Calculated properties

Compound, Case, Functional, Remark, Result
Ru(0001) (clean surface), "reaction [C5H5N]* + Ru(dmbd)(CO)3 → [C5H5N]Ru(dmbd)(CO)2* + CO (Ru(dmbd)(CO)3 = tricarbonyl(2,3-dimethylbutadiene)ruthenium) at a full inhibitor layer of pyridine (bound by pyridine → pyridine*; 2.5 per nm²), 1.57 nm² cell, gas at 10 Pa", transition-state theory on rev-vdW-DF2//r2SCAN+rVV10, "not checked against measurements; from a constrained structure, not a true saddle; with estimated vibrations", "common logarithm of the net per-site reaction rate in s⁻¹ at 150 °C, competition from other reactions ignored -16.1; common logarithm of the net per-site reaction rate in s⁻¹ at 250 °C, competition from other reactions ignored -13.6; common logarithm of the net per-site reaction rate in s⁻¹ at 350 °C, competition from other reactions ignored -11.8"
gas-phase ion-pair formation e⁻ + CuH(acac) → CuH⁺ + acac⁻ + e⁻, acac: acetylacetonato, PBE0-D3(BJ)//ωB97X-D3(BJ), not checked against measurements, 0 K thermochemical threshold energy 9.31 eV
InGaZnO4 in a low-density amorphous state at 5.53 g/cm³, "Zn atom (bonded to 4 O at 1.89 to 2.03 Å), defect-free, quenched sample 1", HSE06 on r2SCAN geometries, such values missed their lab check; a learned potential made the glass, C_Q(⁶⁷Zn) 21.6 MHz
amorphous SiO2 (4.1 OH/nm²) after the reaction O-H* + Ru(PhEt)(Et-chd) → O-Ru(PhEt)(Et-chd·H)*, "H2 adsorbed, 1.45 nm² cell, gas at 10 Pa", transition-state theory on r2SCAN+rVV10, not checked against measurements; one patch of a glass that a learned potential made; the precursor's own reaction is doubtful; the slab has a lower form, "log10(equilibrium coverage) of the molecularly adsorbed species at 250 °C, as a fraction of sites and with reactions neglected -8.1"
the aqueous cleavage of the Ge-N bond of Ge(OH)3-NHGe(OH)3 (a cluster model of the oxidised surface of a nitride of Ge) by HCl, "3 further explicit waters, etchant at 1 mol/L, its parts already together, associative path", ωB97M-V/SMD//B3LYP-D4, this method missed its lab check, gas-phase electronic contribution to the activation free energy at 25 °C 21.0 kJ/mol; continuum solvation contribution to the Gibbs energy of activation at 25 °C 1.0 kJ/mol; zero-point vibrational energy (ZPVE) contribution to the Gibbs energy of activation at 25 °C -2.1 kJ/mol; thermal enthalpy term in the activation free energy at 25 °C -2.3 kJ/mol; activation entropy term −TΔS‡ at 25 °C 7.8 kJ/mol
C + Ta system (two neutral atoms in free space), "lowest electronic state found, relative to the separate atoms", scalar-relativistic ωB97M-V, not checked against measurements, E_int at R = 0.2 Å 6994.0 eV; E_int at R = 0.25 Å 4252.1 eV; E_int at R = 0.3 Å 2769.4 eV; E_int at R = 0.35 Å 1870.0 eV; E_int at R = 0.4 Å 1293.3 eV; E_int at R = 0.45 Å 917.1 eV
"AlN(0001), with NH2 on three in four of the top Al atoms and NH3 on the rest", "reaction N-H* + MoCp2H2 → N-MoH(C5H5)2* + H2 (MoCp2H2 = bis(cyclopentadienyl)dihydridomolybdenum), 1.00 nm² cell, gas at 10 Pa", transition-state theory on rev-vdW-DF2//r2SCAN+rVV10, this method missed its lab check on sticking probabilities; a higher saddle may lie on the way; an upper limit; the polar slab has an unscreened field; with estimated vibrations, base-10 logarithm of the unimolecular rate constant from the adsorbed state in s⁻¹ at 250 °C -20.8
2H-tungsten(IV) sulfide, Ge_S defect, HSE06, -, zero-phonon line energy E_ZPL for capture of a hole by the defect with charge -2 1.05 eV; Franck–Condon relaxation energy on hole trapping by the -2 charge state 0.12 eV; average phonon energy for hole capture in charge state -2 23 meV; lower bound on the HR factor for hole capture at charge -2 5.3; classical hole capture barrier from the configuration coordinate diagram (initial charge -2) 1.74 eV; PL band maximum ħω_max for radiative capture of a VBM hole in charge state -2 0.92 eV
gaseous MnI(CO), name: carbonyliodomanganese, CCSD(T)//ωB97X-D3(BJ), "not checked against measurements; spin-contaminated; not a one-electron transition, so may not be a spectrum's first strong band; probably a little low, as the bonds to iodine come out too short", vertical EA 1.16 eV
bare TiN(100) surface, "bis(cyclopentadienyl)ruthenium adsorbed on a full inhibitor layer of acetic acid (bound by AcOH → C2H3O2* + ½ H2; 5.6 per nm²), 1.78 nm² cell", optB88-vdW//r2SCAN+rVV10, not checked against measurements, "molecular E_ads, negative for exothermic adsorption -0.63 eV"
gas-phase reaction In(nacnac) → In + nacnac, "nacnac: N,N'-dimethyl-2,4-pentanediiminato", PBE0-D3(BJ), not checked against measurements; spin-orbit coupling is treated only roughly, bond dissociation energy at 298 K (as an enthalpy) 321.7 kJ/mol; reaction entropy at 298 K and 1 bar 160 J/(mol K)
adsorbate-free Ag(111) surface, "ordered monolayer of the phosphonic acid C12H27O3P (R-PO(OH)2 → RPO3H* + ½ H2, R = dodecyl), 3.47 molecules per nm², 1 per cell", rev-vdW-DF2, this kind of calculation missed its lab check; such tilts were far too large, angle between the chain axis and the surface normal 53 °